Computed values

formula	symmetry	theory	result
Hf2Sn	I4/mcm	GGA-PBEsol	shear modulus (VRH average) 68.93 GPa; Hill-averaged Young's modulus 174.6 GPa; stiffness matrix element C11 199.2 GPa; stiffness matrix element C12 92.83 GPa; stiffness matrix element C13 73.39 GPa; stiffness matrix element C33 246.5 GPa
ordered Zr2Al0.75In0.25	Imm2	MACE-MPA-0 (machine-learned potential)	shear modulus (VRH average) 51.76 GPa; Hill-averaged Young's modulus 133.5 GPa; frequency of the highest optical mode at Γ in the computed cell 290.1 cm^-1; ΔH_mix relative to Zr2In (P63/mmc) and Zr2Al (P63/mmc) 6.499 meV/atom; isotropic Poisson ratio (VRH) 0.289; isotropic aggregate VP 5.341 km/s
Sc8As4SbPSe2	C2/m	PET-MAD-S 1.6 (machine-learned potential)	shear modulus (VRH average) 56.60 GPa; Hill-averaged Young's modulus 138.0 GPa; frequency of the highest optical mode at Γ in the computed cell 287.7 cm^-1; ΔH_mix relative to Sc4As2PSe (P2/m) and Sc4As2SbSe (P2/m) 9.185 meV/atom; isotropic Poisson ratio (VRH) 0.219; isotropic aggregate VP 5.718 km/s
Ba2In2O5	C2/m	GGA-PBEsol	shear modulus (VRH average) 37.27 GPa; Hill-averaged Young's modulus 96.47 GPa; isotropic Poisson ratio (VRH) 0.294; isotropic aggregate VP 4.473 km/s; speed of sound (shear waves, polycrystal) 2.415 km/s
ZnHg2MgTe4	R3m	PET-MAD-S 1.6 (machine-learned potential)	shear modulus (VRH average) 13.80 GPa; Hill-averaged Young's modulus 37.11 GPa; stiffness matrix element C11 61.74 GPa; stiffness matrix element C12 30.23 GPa; stiffness matrix element C13 25.58 GPa; stiffness matrix element C33 71.70 GPa
BiIrBa2O6	P-1	MACE-MPA-0 (machine-learned potential)	shear modulus (VRH average) 23.30 GPa; Hill-averaged Young's modulus 65.59 GPa; isotropic Poisson ratio (VRH) 0.408; isotropic aggregate VP 4.292 km/s; speed of sound (shear waves, polycrystal) 1.695 km/s; Debye temperature derived from elastic moduli 227.9 K
Pb2NaRbSb2	Cm	PET-MAD-S 1.6 (machine-learned potential)	shear modulus (VRH average) 12.43 GPa; Hill-averaged Young's modulus 31.14 GPa; isotropic Poisson ratio (VRH) 0.252; isotropic aggregate VP 2.545 km/s; speed of sound (shear waves, polycrystal) 1.464 km/s; Debye temperature derived from elastic moduli 145.8 K
Ni2Co2TaZr7	Cmm2	EAM (force field)	shear modulus (VRH average) 42.52 GPa; Hill-averaged Young's modulus 115.4 GPa; frequency of the highest optical mode at Γ in the computed cell 279.4 cm^-1; ΔH_mix relative to Ta4CoNi (Cmme) and Zr4CoNi (Cmme) -31.71 meV/atom; isotropic Poisson ratio (VRH) 0.357; isotropic aggregate VP 4.812 km/s
Ti3Ba2Se8	C2/m	MACE-MPA-0 (machine-learned potential)	shear modulus (VRH average) 10.96 GPa; Hill-averaged Young's modulus 29.78 GPa; isotropic Poisson ratio (VRH) 0.358; isotropic aggregate VP 3.264 km/s; speed of sound (shear waves, polycrystal) 1.534 km/s; Debye temperature derived from elastic moduli 167.7 K
In2Ni	Fm-3m	SevenNet-l3i5 (machine-learned potential)	shear modulus (VRH average) 22.14 GPa; Hill-averaged Young's modulus 60.58 GPa; stiffness matrix element C11 114.2 GPa; stiffness matrix element C12 57.85 GPa; stiffness matrix element C44 18.82 GPa; isotropic Poisson ratio (VRH) 0.368
BaBi2As	C2/m	MACE-MPA-0 (machine-learned potential)	shear modulus (VRH average) 9.54 GPa; Hill-averaged Young's modulus 25.80 GPa; frequency of the highest optical mode at Γ in the computed cell 197.0 cm^-1; ΔH_mix relative to BaAs3 (C2/m) and BaBi3 (C2/m) 70.25 meV/atom; isotropic Poisson ratio (VRH) 0.352; isotropic aggregate VP 2.381 km/s
Al5N3As2	C2	PET-MAD-S 1.6 (machine-learned potential)	shear modulus (VRH average) 76.44 GPa; Hill-averaged Young's modulus 193.8 GPa; frequency of the highest optical mode at Γ in the computed cell 622.6 cm^-1; isotropic Poisson ratio (VRH) 0.268; theoretical Vickers hardness (Hv, empirical model) 11.54 GPa; isotropic aggregate VP 7.978 km/s
aluminium orthovanadate	F-43m	SevenNet-l3i5 (machine-learned potential)	shear modulus (VRH average) 22.09 GPa; Hill-averaged Young's modulus 61.05 GPa; stiffness matrix element C11 104.4 GPa; stiffness matrix element C12 77.13 GPa; stiffness matrix element C44 30.49 GPa; isotropic Poisson ratio (VRH) 0.382
Cr3Si-type PtMo3	-	MACE-MPA-0 (machine-learned potential)	shear modulus (VRH average) 74.83 GPa; Hill-averaged Young's modulus 207.5 GPa; stiffness matrix element C11 468.4 GPa; stiffness matrix element C12 223.2 GPa; stiffness matrix element C44 53.16 GPa; isotropic Poisson ratio (VRH) 0.387
PtHf3Se8	C2/m	PET-OMAD-S+D3(BJ) (machine-learned potential)	shear modulus (VRH average) 23.57 GPa; Hill-averaged Young's modulus 59.34 GPa; isotropic Poisson ratio (VRH) 0.259
ZnGePAs	Cc	PET-MAD-S 1.6 (machine-learned potential)	shear modulus (VRH average) 43.24 GPa; Hill-averaged Young's modulus 107.6 GPa; isotropic Poisson ratio (VRH) 0.244; isotropic aggregate VP 5.175 km/s; speed of sound (shear waves, polycrystal) 3.012 km/s; Debye temperature derived from elastic moduli 359.2 K
Hg3STe2	Cmc21	PET-OMat-S+D3(BJ) (machine-learned potential)	shear modulus (VRH average) 12.34 GPa; Hill-averaged Young's modulus 33.86 GPa; isotropic Poisson ratio (VRH) 0.373; isotropic aggregate VP 2.802 km/s; speed of sound (shear waves, polycrystal) 1.262 km/s; Debye temperature derived from elastic moduli 133.8 K
Cu4NiCo	Cm	EAM (force field)	shear modulus (VRH average) 56.58 GPa; Hill-averaged Young's modulus 148.6 GPa; isotropic Poisson ratio (VRH) 0.313; isotropic aggregate VP 4.859 km/s; speed of sound (shear waves, polycrystal) 2.536 km/s; Debye temperature derived from elastic moduli 372.1 K
RuCaSrH6	F-43m	HSE	shear modulus (VRH average) 38.18 GPa; Hill-averaged Young's modulus 93.41 GPa; ΔH_mix relative to Sr2RuH6 (Fm-3m) and Ca2RuH6 (Fm-3m) 11.10 meV/atom; isotropic Poisson ratio (VRH) 0.223; isotropic aggregate VP 5.272 km/s; speed of sound (shear waves, polycrystal) 3.147 km/s
Al3GaIn3N7	Cm	PET-OMAD-S (machine-learned potential)	shear modulus (VRH average) 77.36 GPa; Hill-averaged Young's modulus 200.3 GPa; frequency of the highest optical mode at Γ in the computed cell 737.8 cm^-1; ΔH_mix relative to In4Al3N7 (Imm2) and Ga4Al3N7 (Imm2) 15.94 meV/atom; isotropic Poisson ratio (VRH) 0.294; theoretical Vickers hardness (Hv, empirical model) 11.68 GPa
Pt5PdW2	C222	EAM (force field)	shear modulus (VRH average) 32.74 GPa; Hill-averaged Young's modulus 93.54 GPa; frequency of the highest optical mode at Γ in the computed cell 180.0 cm^-1; ΔH_mix relative to WPd3 (I4/mmm) and WPt3 (I4/mmm) -6.032 meV/atom; isotropic Poisson ratio (VRH) 0.429; isotropic aggregate VP 3.719 km/s
Be2MgSe3	Cc	MACE-MPA-0 (machine-learned potential)	shear modulus (VRH average) 31.43 GPa; Hill-averaged Young's modulus 80.79 GPa; isotropic Poisson ratio (VRH) 0.285
Hg4MgSeTe4	Imm2	GGA-PBEsol	shear modulus (VRH average) 13.62 GPa; Hill-averaged Young's modulus 36.88 GPa; isotropic Poisson ratio (VRH) 0.354; isotropic aggregate VP 2.905 km/s; speed of sound (shear waves, polycrystal) 1.379 km/s; Debye temperature derived from elastic moduli 144.2 K
Ag7Cu3	Amm2	EAM (force field)	shear modulus (VRH average) 36.85 GPa; Hill-averaged Young's modulus 100.4 GPa; isotropic Poisson ratio (VRH) 0.362; isotropic aggregate VP 4.104 km/s; speed of sound (shear waves, polycrystal) 1.908 km/s; Debye temperature derived from elastic moduli 256.5 K